Calculated properties

| Compound | Space group | Method | Width of the energy range where the principal components of Re ε differ in sign [eV] | avg. Im ε_inter for λ from 800 to 2500 nm |
|---|---|---|---|---|
| TaCo9Al2 | P4/mmm | r2SCAN | 0.00 | 35 |